Calculated properties

formula	symmetry	case	method	computed smallest direct gap [eV]
ruthenium tetroxide	C2/c	-1% biaxial strain parallel to (100)	HSE06+D3(BJ)	3.546